Simulation summary

[r2SCAN+rVV10] initially bare NiSi(010), in the setting Pnma, whose b is the shortest axis, after adsorbing 21.3 O per nm², reaction H2O(g) → O(surface) + H2(g), 1.13 nm² cell (remark: not checked against measurements; a rebuilt layer, which a real surface needn't reach; the starting surface has a lower form): cumulative average reaction energy up to this coverage, starting from zero = -1.55 eV
[G0W0@ωB97X-D3(BJ)//ωB97X-D3(BJ)] gaseous Ni(OH)(iPr-amd), name: (N,N'-diisopropylacetamidinato)(hydroxo)nickel (remark: not checked against measurements): electron binding energy of occupied level 25, numbered downward from the highest with degenerate levels taken together = 13.7 eV, electron binding energy of occupied level 26, numbered downward from the highest with degenerate levels taken together = 13.7 eV, electron binding energy of occupied level 27, numbered downward from the highest with degenerate levels taken together = 13.8 eV, electron binding energy of occupied level 28, numbered downward from the highest with degenerate levels taken together = 13.9 eV, electron binding energy of occupied level 29, numbered downward from the highest with degenerate levels taken together = 14.3 eV, electron binding energy of occupied level 30, numbered downward from the highest with degenerate levels taken together = 14.4 eV
[PBEsol] titanium nitride in Fm3̄m, type A step edge (close-packed, square-microfaceted) on the titanium-terminated (111) face, single-layer unreconstructed step on the (112) vicinal, terrace width 6.9 Å, second most stable termination in PBEsol at mid-range chemical potentials, lowest-CN site Ti (CN = 3), ΔN_N = +0.33 per period relative to the stoichiometric crystal and terraces (remark: such dipoles came out smaller than the few measured ones): step-induced dipole moment μ per edge repeat (μ > 0 lowers the work function) = 0.445 D
[rev-vdW-DF2] clean Au(111), ordered monolayer of the sulfonic acid C10H5F17O3S (R-SO3H → RSO3* + ½ H2, R = 1H,1H,2H,2H-perfluorodecyl), molecules packed at 2.29 per nm², 1 to a cell (remark: not checked against measurements; without the herringbone reconstruction): average reaction energy per adsorbate (uncoated surface and gas as reference, negative = favourable) = -0.63 eV, area-normalised energy of reaction between the uncoated substrate and the vapour (negative when exothermic) = -1.4 eV/nm², work function Φ of the uncoated substrate = 5.47 eV
[HSE06] MgO in Fm-3m, N on O's site next to a vacancy of O, charge 0, spin 1/2, about C2v symmetry: total magnesium spin population = 0.74 electrons, total nitrogen spin population = 0.05 electrons, total oxygen spin population = 0.20 electrons
[rev-vdW-DF2] Al solute at the Mo(110)∥BLG coincidence-lattice interface, 1 solute per 1.12 nm², 16:22 surface-cell coincidence, twist 6.2°, graphene strain -0.1% and -2.6% (remark: the same calculation in r2SCAN missed its lab check; an idealized interface, with no sites tried inside the graphene): segregation-induced change in the ideal work of separation per solute atom left on the graphene side (Rice-Wang, negative = embrittling) = 3.53 eV
[HISS] Cl on O's site in amorphous In-Ga oxide (In:Ga = 1:2) (remark: a learned potential made the glass; not checked against measurements): σ(ΔE_rxn) over sites for filling V_O from ½Cl₂ (q = 0 → +1, EF = EC) = 0.86 eV
[ωB97M-V//r2SCAN+rVV10] Fe₂O₃(s) in R-3c, etch reaction 1/2 Fe2O3(s) + 3 CH3OH(g) → Fe(OCH3)3(g) + 1.5 H2O(g) (remark: only r2SCAN+rVV10 has a lab check's verdict): overall reaction energy per atom removed = 2.25 eV
[r2SCAN+rVV10] otherwise chlorine-terminated Si(001)-2×1 surface, reaction Si2Cl6(g) → Si2Cl5* + Cl* (dissociative adsorption) at the two atoms of one dimer (bare Si and bare Si), periodic cell with a 2.36 nm² cross section (remark: its k-points omit Γ, so the gap may be too wide): pre-reaction HOMO level of the slab relative to E_vac = -6.07 eV, slab LUMO energy relative to vacuum before the reaction step = -4.90 eV
[r2SCAN+rVV10] wurtzite GaN co-doped with Ca (16.7% of cation sites) and Sn (16.7% of cation sites), stress-free, single Ga₃₂Ca₈Sn₈N₄₈ special quasirandom structure, collective polarization reversal through the hexagonal-BN-like intermediate: average anion displacement relative to the cations = 1.279 Å, path-averaged effective charge of an anion = -3.00 e
[LDA] rock salt ZnS with Mg on 33.3% of the cation sites, stress-free, one quasi-random Zn32Mg16S48 cell (remark: the same calculation in r2SCAN+rVV10 missed its lab check): total energy difference with respect to the wurtzite phase = 308.7 meV per formula unit
[r2SCAN-D4//ωB97X-D3(BJ)] product complex of the gas-phase ligand exchange Ni(dmap)2 + AlH3 → NiH(dmap) + AlH2(dmap), singlet; dmap: 1-dimethylamino-2-propoxide (remark: not checked against measurements; spin-contaminated): H − H(separated reactants) at 298 K = -297.0 kJ mol⁻¹